Calculated properties

According to r2SCAN ΔSCF on r2SCAN+rVV10 geometries, a C atom (in CH3; bonded to 3 H, and to Ge of the surface) of the adsorbed product of the step InMe3 → InMe2* + Me* on bare Ge(100), with buckled dimers (p(2×2)) (coverage 0.78 per nm²) (remark: not checked against measurements; the product may have lower forms) has a ΔBE(C 1s) vs. C bonded to 3 H and In in InMe3(g) of -0.74 eV, an initial-state C 1s chemical shift relative to C bonded to 3 H and In in gaseous trimethylindium (InMe3) of 1.07 eV and a final-state contribution to the C 1s core-level shift vs. C bonded to 3 H and In in gas-phase InMe3 of -1.81 eV.
According to HSE06 ΔSCF on r2SCAN+rVV10 geometries, a C atom (in a molecule with no bond to the surface; bonded to 2 C and 2 Co) of intact adsorbed dicobalt hexacarbonyl tert-butylacetylene on β-Si3N4 (0001) with surface densities of 6.0 nm⁻² for NH2 and 6.0 nm⁻² for NH (coverage 0.67 per nm²) (remark: not checked against measurements; less sure, as electrons probably drifted into a level that the hole pulls down) has a core-level C 1s binding-energy shift (relative to C bonded to 2 C and 2 Co in gaseous CCTBA) of -0.94 eV.
According to RPBE ΔSCF on r2SCAN+rVV10 geometries, a C atom (in C8H13Pt; bonded to H, 2 C and Pt) of reacted Pt(MeCp)Me3 (split into C8H13Pt (on W) and CH3 (on W)) on bare W(110) (coverage 0.88 per nm²) (remark: not checked against measurements; other products may be lower) has a core-level C 1s binding-energy shift (relative to C bonded to H, 2 C and Pt in gaseous Pt(MeCp)Me3, C-C 1.43 Å, C-Pt 2.33 Å, after adding the adsorbate-free surface's work function) of -0.88 eV.
According to PBEsol ΔSCF on r2SCAN geometries, aluminum incorporated on the silicon sublattice complexed with a missing carbon atom in 4H-SiC (P63mc) (4H polytype, charge -1, on the C site with 4 Si at 1.88 to 1.90 Å and the Si site with 4 C at 1.88 to 1.89 Å, atom: C with 3 Si at 1.84 to 1.86 Å and 1 Al at 1.97 Å, 2.0 Å from the defect) (remark: such values missed their lab check; the ground state's spin is unsure) has a C 1s binding energy shift with respect to the corresponding site in the pristine bulk of -0.92 eV and a C 1s core-level shift with respect to the site-averaged pristine bulk value of -0.95 eV.
According to PBEsol ΔSCF on r2SCAN+rVV10 geometries, a C atom (in C3H8HfN; bonded to 3 H and N) of the adsorbed product of the step O-H* + (O)2Hf(NEtMe)2* → (O)3Hf(NEtMe)* + HNEtMe (earlier: Hf(NEtMe)4 binds at O-H and loses NEtMe as HNEtMe, then the grafted group loses NEtMe as HNEtMe to another O-H) on hydroxylated (001) surface of monoclinic HfO2 with 7.6 bridging OH groups per nm² (coverage 0.95 per nm²) (remark: not checked against measurements; the product may have lower forms) has a C 1s core-level shift (CLS) vs. C bonded to 3 H and N in gas-phase TEMAH, averaged over 4 such atoms of 0.07 eV.
According to PBEsol ΔSCF on r2SCAN+rVV10 geometries, a C atom (in C9H17N2O3Zr; bonded to 3 H and N; one of 3 alike) of the adsorbed product of the step O-Zr(C5H5)(NMe2)2* + O3 → O-Zr(C5H5)(NMe2)(NMeCH2-OOOH)* (earlier: ZrCp(NMe2)3 binds at O-H and loses NMe2 as HNMe2) on (101) face of alpha-cristobalite SiO2 carrying 4.9 hydroxyls per square nanometre as single silanols (coverage 0.61 per nm²) (remark: not checked against measurements; the product may have lower forms) has a ΔBE(C 1s) relative to C bound to 3 H and N in CpZr(NMe2)3 vapor of 0.40 eV.
At the RPBE ΔSCF on r2SCAN+rVV10 geometries level, a C atom (bonded to H, 2 C and Mg; one of 4 alike) of intact adsorbed MgCp2 on structurally distorted (100)-oriented cubic TaN with a bare surface (coverage 0.65 per nm²) (remark: not checked against measurements; the thin slab distorts; the surface is metastable, as it has a lower form; partly dissociated, with a bond stretched by over 18%; the slab is probably too thin, so it may be 0.4 eV off) shows a core-level C 1s binding-energy shift (relative to C bonded to H, 2 C and Mg in gaseous MgCp2, after adding the adsorbate-free surface's work function) of -1.58 eV.
According to PBEsol ΔSCF on r2SCAN+rVV10 geometries, a C atom (in C8H13Pt; bonded to 3 C) of reacted Pt(MeCp)Me3 (split into C8H13Pt (on Ge and Si) and CH3 (on Si)) on pristine Si0.5Ge0.5(100) with buckled dimers in a p(2×2) arrangement (coverage 0.82 per nm²) (remark: not checked against measurements; one random arrangement of the alloy; other products may be lower; less sure, as electrons probably drifted into a level that the hole pulls down) has a core-level C 1s binding-energy shift (relative to C bonded to 3 C and Pt in gaseous Pt(MeCp)Me3) of -1.09 eV.
At the RPBE ΔSCF on r2SCAN+rVV10 geometries level, a C atom (bonded to 3 C and O) of intact adsorbed tBuOH on clean Si-Co-Si trilayer-terminated CoSi2(111) (coverage 0.91 per nm²) (remark: not checked against measurements) shows a core-level C 1s binding-energy shift (relative to C bonded to O and 3 C in gaseous tBuOH, after adding the adsorbate-free surface's work function) of -0.17 eV.
According to r2SCAN ΔSCF on r2SCAN+rVV10 geometries, a C atom (bonded to 2 H, C and Ru) of intact adsorbed RuCpEt(CO)2 on hydroxylated (-111) surface of monoclinic ZrO2 with 4.5 bridging OH groups per nm² (coverage 0.75 per nm²) (remark: not checked against measurements) has a core-level C 1s binding-energy shift (relative to C bonded to 2 H, C and Ru in gaseous RuCpEt(CO)2) of -0.13 eV, an initial-state part of the C 1s shift (relative to C bonded to 2 H, C and Ru in gaseous RuCpEt(CO)2) of 0.72 eV and a final-state (screening) part of the C 1s shift (relative to C bonded to 2 H, C and Ru in gaseous RuCpEt(CO)2) of -0.85 eV.
At the r2SCAN ΔSCF on r2SCAN+rVV10 geometries level, a C atom (bonded to H and 2 C) of intact adsorbed acetylacetone (enol) on bare α-Al2O3(1-102) (coverage 0.82 per nm²) (remark: not checked against measurements; at best metastable, as a reacted form is lower) shows a C 1s core-level shift (CLS) referenced to the C with H and 2 C as bonded neighbors in an isolated Hacac molecule of 0.72 eV, an initial-state part of the C 1s shift (relative to C bonded to H and 2 C in gaseous Hacac) of 1.72 eV and a final-state (screening) part of the C 1s shift (relative to C bonded to H and 2 C in gaseous Hacac) of -1.00 eV.
According to HSE06 ΔSCF on r2SCAN+rVV10 geometries, a C atom (bonded to H and 2 O) of intact adsorbed HCOOH on chlorinated rutile TiO2(110), with 2.6 terminal Cl and 2.6 bridging Cl per nm² (coverage 0.87 per nm²) (remark: not checked against measurements; less sure, as electrons probably drifted into a level that the hole pulls down) has a C 1s core-level shift relative to C bonded to H and 2 O in gas-phase HCOOH of -0.06 eV.
According to r2SCAN ΔSCF on r2SCAN+rVV10 geometries, a C atom (in a molecule with no bond to the surface; bonded to 3 H and O; 3.7 Å above the adsorbate-free surface's top heavy atom; one of 3 alike) of intact adsorbed Hf(OMe)4 on H-covered Ru(0001) (θ = 1 ML, fcc sites) (coverage 0.99 per nm²) (remark: not checked against measurements; the hole is probably overscreened in this small cell) has a core-level C 1s binding-energy shift (relative to C bonded to 3 H and O in gaseous Hf(OMe)4, after adding the adsorbate-free surface's work function) of -1.00 eV and a final-state (screening) part of the C 1s shift (relative to C bonded to 3 H and O in gaseous Hf(OMe)4, after adding the adsorbate-free surface's work function) of -1.61 eV.
At the PBEsol ΔSCF on r2SCAN+rVV10 geometries level, a C atom (in C2H5; bonded to 3 H and C) of reacted GaEt3 (split into C4H10Ga (on O) and C2H5 (on Zn)) on hydroxyl-covered wurtzite-type ZnO(0001) bearing 5.6 bridge-bonded OH groups per square nanometer (coverage 0.92 per nm²) (remark: not checked against measurements; the slab has an unscreened polarization field; other products may be lower) shows a ΔEB(C 1s) relative to C bound to 3 H and C in the free Ga(C2H5)3 molecule of -2.72 eV.
According to PBEsol ΔSCF on r2SCAN+rVV10 geometries, a C atom (in C5H2F5O2; bonded to H and 2 C, and to N of the surface) of reacted hexafluoroacetylacetone (enol) (split into C5H2F5O2 (on Al and N) and F (on Al)) on clean AlN(10-10) surface (coverage 1.08 per nm²) (remark: not checked against measurements; other products may be lower) has a C 1s binding energy shift vs. C bound to H and 2 C in gaseous hexafluoroacetylacetone of -0.18 eV.
According to PBEsol ΔSCF on r2SCAN geometries, B on C's site next to Ge on C's site in C (Fd-3m) (charge +1, atom: C with 1 B at 1.53 Å and 3 C at 1.53 to 1.60 Å, 1.5 Å from the defect) (remark: such values missed their lab check; one k-point can split like atoms by about 0.3 eV; less sure, as charge may have moved towards the hole) has a change in carbon 1s binding energy from its perfect-crystal value of 0.33 eV.
At the r2SCAN ΔSCF on r2SCAN+rVV10 geometries level, a C atom (in C4H10Al; bonded to 3 H and C; one of 2 alike) of the adsorbed product of the step O-H* + AlEt3 → O-AlEt2* + C2H6 on hydroxylated hexagonal La2O3(0001), with 10.0 OH per nm² (coverage 0.83 per nm²) (remark: not checked against measurements; one of several forms of this termination; the surface is metastable, as it has a lower form; the product may have lower forms; a little less sure, as it converged slowly) shows a C 1s CLS (zero at C attached to 3 H and C in gas-phase AlEt3) of -1.57 eV and a screening contribution to the C 1s CLS with respect to C bonded to 3 H and C in AlEt3(g) of -0.96 eV.
At the HSE06 ΔSCF level, a C atom (bonded to 4 Si at 1.83 to 1.90 Å; 2.2 Å from the defect's centre; 4.0 Å into the 4H-SiC from the interface at the Si face (0001) of 4H-SiC) at interstitial H (charge -1; 2.5 Å into the 4H-SiC from the interface at the Si face (0001) of 4H-SiC) in a stack of nitrided SiO2 on the polar faces of 4H-SiC (remark: atoms' shifts narrowly missed their lab check; one small model of the interface) shows a ΔBE (C 1s, same atom, with defect minus without) of -0.75 eV.
At the PBEsol ΔSCF on r2SCAN+rVV10 geometries level, a C atom (in C11H10Co2O5; bonded to O and Co, and to Cu of the surface; C-O 1.16 Å, C-Co 1.76 Å, C-surface Cu 2.19 Å; one of 2 alike) of the adsorbed product of the step CCTBA → CO* + C11H10Co2O5* (CCTBA dissociates at its Co-C bond) on adsorbate-free Cu (111) facet (coverage 1.14 per nm²) (remark: not checked against measurements; the product may have lower forms) shows a core-level C 1s binding-energy shift (relative to C bonded to O and Co in gaseous CCTBA, a mean over 6 such atoms, after adding the adsorbate-free surface's work function) of -2.31 eV.
According to r2SCAN ΔSCF on r2SCAN+rVV10 geometries, a C atom (in C2H6Al; bonded to 3 H and Al; C-Al 1.99 Å) of the adsorbed product of the step O-H* + AlMe3 → O-AlMe2* + CH4 on hydroxylated bixbyite Y2O3(111), with 3.1 bridging OH per nm² (coverage 0.52 per nm²) (remark: not checked against measurements; the product may have lower forms) has a C 1s binding energy shift relative to C bonded to 3 H and Al in gas-phase trimethylaluminum of -1.97 eV, an initial-state contribution to the C 1s core-level shift relative to C bonded to 3 H and Al in gas-phase AlMe3 of -1.03 eV and a screening (final-state) component of the C 1s XPS shift relative to C bonded to 3 H and Al in free Al(CH3)3 molecules of -0.94 eV.